Compound	Case	Method	Remark	Result
dried amorphous SiO2, with strained, exposed Si and 1.4 free OH per nm²	reaction [C4H9S]* + Hf(NMe2)4 → NMe2* + [C4H9S]Hf(NMe2)3 (Hf(NMe2)4 = tetrakis(dimethylamido)hafnium) at a full inhibitor layer of butanethiol (bound by BuSH → C4H9S* + H*; 0.7 per nm²), 1.45 nm² cell, gas at 10 Pa	transition-state theory on r2SCAN+rVV10	not checked against measurements; an unconfirmed saddle; one patch of a glass that a learned potential made; the separated products may be too high; the slab has a lower form; with estimated vibrations	log10 of the net rate per site in s⁻¹ at 150 °C, ignoring competing reactions -7.4; log10 of the net rate per site in s⁻¹ at 250 °C, ignoring competing reactions -4.5; log10 of the net rate per site in s⁻¹ at 350 °C, ignoring competing reactions -5.0
Ru (0001), bare	reaction Hf(NMe2)4 → C8H23HfN4* + H* (by C-H scission; Hf(NMe2)4 = tetrakis(dimethylamido)hafnium) at a full inhibitor layer of benzaldehyde (bound by benzaldehyde → C7H5O* + ½ H2; 2.5 per nm²), A = 1.57 nm², P = 10 Pa	transition-state theory on rev-vdW-DF2//r2SCAN+rVV10	not checked against measurements; assumes that the H is carried off; the inhibitors move aside, over an unknown barrier; with estimated vibrations	log10 of the net rate per site in s⁻¹ at 150 °C, ignoring competing reactions -1.8; log10 of the net rate per site in s⁻¹ at 250 °C, ignoring competing reactions -2.7; log10 of the net rate per site in s⁻¹ at 350 °C, ignoring competing reactions -3.3
amorphous Si3N4 with 4.3 NH2 and 4.3 NH per nm²	reaction C4H7O2* + H* → nPrCOOH at a full inhibitor layer of butanoic acid (bound by nPrCOOH + NH2* → C4H7O2* + NH3; 4.3 per nm²), 1.16 nm² cell	transition-state theory on rev-vdW-DF2//r2SCAN+rVV10	r2SCAN+rVV10 missed its lab check on layers' densities and losses; a higher saddle may lie on the way; its edge-sharing tetrahedra may be unusually reactive; one patch of a glass that a learned potential made; the loss may only thin the layer; the slab has a lower form; with estimated vibrations	log10 of the net rate per site in s⁻¹ at 150 °C, ignoring competing reactions -29.6; log10 of the net rate per site in s⁻¹ at 250 °C, ignoring competing reactions -20.6; log10 of the net rate per site in s⁻¹ at 350 °C, ignoring competing reactions -14.4; log10 of the net rate per site in s⁻¹ at 450 °C, ignoring competing reactions -10.0
W (110), bare	reaction Mo(CO)6 → Mo(CO)5* + CO* at a full inhibitor layer of hexafluoroacetylacetone (enol) (bound by Hhfac → C5HO2F6* + ½ H2; 2.0 per nm²), A = 1.48 nm², P = 10 Pa	transition-state theory on r2SCAN+rVV10	not checked against measurements; from a constrained structure, not a true saddle; the inhibitors move aside, over an unknown barrier; the product can fall back, so it assumes a further step that takes 1 s; the top may be a constrained point on the way into the layer; with estimated vibrations	log10 of the net rate per site in s⁻¹ at 150 °C, ignoring competing reactions 1.2; log10 of the net rate per site in s⁻¹ at 250 °C, ignoring competing reactions -1.7; log10 of the net rate per site in s⁻¹ at 350 °C, ignoring competing reactions -3.9
a-HfO2 with a surface OH coverage of 6.7 per nm²	reaction HfI4 → HfI3* + I*, A = 1.19 nm², P = 10 Pa	transition-state theory on ωB97M-V//r2SCAN+rVV10	r2SCAN+rVV10 missed its lab check on sticking probabilities; one patch of a glass that a learned potential made; the product can fall back, so it assumes a further step that takes 1 s	log10 of the net rate per site in s⁻¹ at 150 °C, ignoring competing reactions -5.7; log10 of the net rate per site in s⁻¹ at 250 °C, ignoring competing reactions -4.7; log10 of the net rate per site in s⁻¹ at 350 °C, ignoring competing reactions -4.0; log10 of the net rate per site in s⁻¹ at 450 °C, ignoring competing reactions -3.5
clean TiN (100) facet	reaction [C4H9S]* + Ru(EtCp)(dmpd) → dmpd* + [C4H9S]Ru(EtCp) (Ru(EtCp)(dmpd) = (2,4-dimethylpentadienyl)(ethylcyclopentadienyl)ruthenium) at a full inhibitor layer of butanethiol (bound by BuSH → C4H9S* + ½ H2; 5.6 per nm²), less one molecule per cell,, A = 1.78 nm², P = 10 Pa	transition-state theory on optB88-vdW//r2SCAN+rVV10	not checked against measurements; from a constrained structure, not a true saddle; its electronic state is in doubt; the final products' energy is unknown; the reference layer relaxed to a lower form; with estimated vibrations	log10 of the net rate per site in s⁻¹ at 150 °C, ignoring competing reactions -62.5; log10 of the net rate per site in s⁻¹ at 250 °C, ignoring competing reactions -50.8; log10 of the net rate per site in s⁻¹ at 350 °C, ignoring competing reactions -42.9
Mo (110), bare	reaction Mo(PhEt)2 → Mo(PhEt)* + PhEt* (Mo(PhEt)2 = bis(ethylbenzene)molybdenum) at a full inhibitor layer of pyridine (bound by pyridine → C5H4N* + ½ H2; 4.6 per nm²), less one molecule per cell,, A = 1.54 nm², P = 10 Pa	transition-state theory on rev-vdW-DF2//r2SCAN+rVV10	not checked against measurements; a structure isn't fully relaxed; from a constrained structure, not a true saddle; the final products' energy is unknown; with estimated vibrations	log10 of the net rate per site in s⁻¹ at 150 °C, ignoring competing reactions -54.2; log10 of the net rate per site in s⁻¹ at 250 °C, ignoring competing reactions -44.0; log10 of the net rate per site in s⁻¹ at 350 °C, ignoring competing reactions -37.1
amorphous Al2O3 with 7.2 OH per nm²	reaction WF6 → WF5* + F* at a full inhibitor layer of acetic acid (bound by AcOH + OH* → C2H3O2* + H2O; 5.4 per nm²), less one molecule per cell,, 1.11 nm² cell, gas at 10 Pa	transition-state theory on r2SCAN+rVV10	not checked against measurements; a higher saddle may lie on the way; a product has no bond to the surface, and might desorb; a surface atom is drawn up, over an unknown barrier; from a constrained structure, not a true saddle; one patch of a glass that a learned potential made; the reference layer relaxed to a lower form; the slab has a lower form; the top may be a constrained point on the way into the layer; with estimated vibrations	log10 of the net rate per site in s⁻¹ at 250 °C, ignoring competing reactions -20.1; log10 of the net rate per site in s⁻¹ at 400 °C, ignoring competing reactions -15.7; log10 of the net rate per site in s⁻¹ at 550 °C, ignoring competing reactions -13.2